DFT results

Ni_5 on clean W-terminated WC(0001), adsorption only, no surface reaction by r2SCAN+rVV10 (remark: this method missed its lab check) → energy of the heaped or upright form less the flat-lying form 1.57 eV